Simulation summary

* CsBa₂PI₂ (space group P6̄m2): PBE+D3 (remark: without LO-TO splitting) ω_max(Γ) 217 cm^-1
* TiTaC₂ (space group Pmmn), +0.8% uniaxial strain along [100]: MACE-MPA-0 (machine-learned potential) (remark: without LO-TO splitting) ω_max(Γ) 673 cm^-1
* ordered Hf₀.₅Zr₀.₅Se₂ (space group I4̄m2), -3% uniaxial strain along [001]: PET-OMat-S+D3(BJ) (machine-learned potential) (remark: without LO-TO splitting) ω_max(Γ) 218 cm^-1
* B2 nickel monoaluminide: vdW-DF-cx (remark: without LO-TO splitting) ω_max(Γ) 300 cm^-1
* CsTlBr2 (space group P-3m1): SCAN (remark: without LO-TO splitting) ω_max(Γ) 94 cm^-1
* GeSSe (space group P3m1): PBE+D3(BJ) (remark: without LO-TO splitting) ω_max(Γ) 376 cm^-1
* NbMoS₄ (space group P6̄m2): GFN1-xTB (tight binding) (remark: without LO-TO splitting) ω_max(Γ) 398 cm^-1
* PdCu2O4 (space group I41/a): PET-MAD-S 1.6 (machine-learned potential) (remark: without LO-TO splitting) ω_max(Γ) 643 cm^-1